According to MS1, BiZnMgK3O6 (C2) has a calculated smallest direct gap of 2.242 eV.
At the DFT-LDA level, InSiTe3 (P-31m) (remark: without LO-TO splitting) shows a maximum zone-center phonon frequency (no LO-TO splitting) of 490 cm-1.
At the AM05 level, Sn2LiI5 (C2) (uniaxially strained by -1% along [100]) shows a cell volume per atom of 39.7 A^3/atom.
At the BEEF-vdW level, InGeTe2 (R-3m) (+1.5% biaxial strain in the (0001) plane) shows a cell volume per atom of 30.6 A^3/atom.
At the DD-PBE0 level, ordered Ga0.75Al0.25N (Amm2) (+3% axial strain along [001] at fixed cross-section) shows a calculated VBM–CBM gap of 3.33 eV. Experiment gives Ga0.75Al0.25N (alloy, amorphous) an optical gap of 4.1 eV (film, from transmission cutoff near 300 nm, UV-visible transmission).
At the DFT-LDA level, ZnHg2Sn2S5 (R3m) (remark: doubtful: it includes the strain energy of another functional's geometry) shows a heat of formation of -0.29 eV/atom.
At the HSE06 hybrid DFT level, ordered Cd0.8Hg0.2S (I-4m2) shows a calculated VBM–CBM gap of 1.68 eV.
At the BLYP level, CuZrBa (P4/nmm) shows a DOS near EF (about ±0.2 eV) of 1.351 states/eV per atom.